First-principles data

crystal & space group & system & functional & remark & result \\
\hline
intermetallic Mn₂InSn & P4/mmm, #123 & - & DFT (r2SCAN) & not the ground state; doubtful; without LO-TO splitting & highest Γ-point phonon frequency 169 cm^-1 \\
intermetallic MnSn₄ & Fmmm, #69 & - & DFT (PBEsol) & - & formation energy from the elements 0.02 eV atom⁻¹ \\
potassium sodium zinc antimonide (KNaZn₂Sb₂) & P3̄m1, #164 & - & SOGGA & - & electron effective mass m* 0.07 m0 \\
Ga₃NO₃ & R3̄m, #166 & on the lattice of Al3NO3 & hybrid DFT (HSE06) & - & calculated smallest direct gap 4.362 eV \\
Ac₂SeSBr₂ & P4̄m2, #115 & +0.5% biaxial strain in the (001) plane & DFT (r2SCAN) & - & atomic volume 33.6 Å3/atom \\
intermetallic RuIrCu & P4/nmm, #129 & - & PET-OMat-S (machine-learned potential) & - & lowest zone-center optical phonon frequency (negative if imaginary) 74.75 cm^-1 \\
barium palladium germanide (BaPdGe₃) & I4mm, #107 & - & WC & doubtful: it includes the strain energy of another functional's geometry & formation energy from the elements -0.63 eV atom⁻¹ \\
Mg3Hf2TiZr3Pd3 & Cmm2 & - & SOGGA & - & formation energy from the elements -0.37 eV atom⁻¹ \\
sodium rhodium sulfide (NaRhS₂) & R3̄m, #166 & - & DFT (r2SCAN) & - & theoretical density 4.492 g/cm^3; average nearest-neighbor distance 2.509 Å; a 3.609 Å; lattice parameter c 18.69 Å; Na-site bond length averaged over the 6 nearest neighbours 2.833 Å \\
LaPt2Si2 & I4/mmm & - & DFT (r2SCAN) & - & electronic DOS in a window of about ±0.2 eV centered on the Fermi energy 0.540 states/eV per atom; orientationally averaged unscreened plasma frequency 5.020 eV; Drude ħω_p (ab-plane component) 4.710 eV; Drude plasma energy ħω_p along the c axis 5.589 eV; product of resistivity and electron mean free path, averaged over directions 12.09 10⁻¹⁶ Ω m²; resistivity–mean free path product in the basal plane 13.03 10⁻¹⁶ Ω m² \\
ZnCdN12 & P1 & - & DFT (PBEsol) & doubtful: the cell and its end members may not have kept one structure & excess enthalpy over a mechanical mixture of C2 ZnN₆ and C2 CdN₆ 1.920 meV/atom \\
In4Al2AsBi5 & P3m1 & - & PET-MAD-S 1.6 (machine-learned potential) & - & formation energy from the elements -0.08 eV atom⁻¹ \\
stibnite Sb₂S₃ & Pnma, #62 & +1% uniaxial strain along [001] & HSE06+D3 & - & longest Sb–neighbour distance in the first coordination sphere 2.817 Å; average strain perpendicular to the loading direction -0.264 % \\
intermetallic BaPdCdGa & R3m, #160 & +2% uniaxial strain along [0001] & PET-OMAD-S (machine-learned potential) & - & lowest zone-center optical phonon frequency (negative if imaginary) 61.71 cm^-1 \\
intermetallic SrAgIn & Imm2, #44 & - & r2SCAN+rVV10 & - & electronic DOS in a window of about ±0.2 eV centered on the Fermi energy 0.506 states/eV per atom \\
intermetallic Ti₃Mg₅ & Pmmm, #47 & - & hybrid DFT (HSE06) & doubtful: it relaxed to a cell whose proportions differ from the given one's by over 8% & electronic DOS in a window of about ±0.2 eV centered on the Fermi energy 0.448 states/eV per atom; spin polarisation in the vicinity of the Fermi level -5.12 %; highest spin moment of any atom 1.274 μB \\
intermetallic SrPtAl₂ & R3m, #160 & - & HSEsol & - & calculated electronic band gap 0.00 eV \\
Y6Sb3AsSe2 & C2 & - & DFT (r2SCAN) & - & formation energy from the elements -1.71 eV atom⁻¹ \\
BaRh₂GeAs & I4mm, #107 & +3% biaxial strain in the (001) plane, other dimensions held & DFT (PBEsol) & - & lowest zone-center optical phonon frequency (negative if imaginary) 71.18 cm^-1 \\
Cs₂Na₂OIBr & I4mm, #107 & - & GW (G0W0 from PBEsol) & - & calculated electronic band gap 2.92 eV \\
In4GeS3 & I4/mmm & +2% uniaxial strain along [100] & DFT-LDA & - & electronic DOS in a window of about ±0.2 eV centered on the Fermi energy 0.255 states/eV per atom \\
ScSbSe3 & P21/m & +1% uniaxial strain along [100] & r2SCAN+D3(BJ) & - & atomic volume 26.3 Å3/atom \\
intermetallic Fe₃GaPb₂ & P6/mmm, #191 & - & DFT (r2SCAN) & - & net magnetic moment μ 0.00 Bohr magnetons per atom \\
zirconium aluminum nitride (Zr₂AlN) & R3̄m, #166 & - & DFT (r2SCAN) & - & compression modulus 145 GPa \\